Computed values

We ran r²SCAN+rVV10 on the reaction Be (adatom) + Ga (top layer) → Be (top layer) + Ga (adatom) (incorporation of an adatom) on clean GaSb(110) surface (1.58 nm² cell) (remark: includes a rearrangement of the surface) and found that its Bader atomic charge of the Be adatom is 1.35 e. We ran DFT-r2SCAN on the Be_Al defect in cubic Al8SbAs7 in #216 (an ordered alloy, on the 16e site with 3 As + 1 Sb neighbours at a mean 2.49 Å) and found that its QTAIM charge of the Be atom with the defect in the -1 charge state is 1.56 e.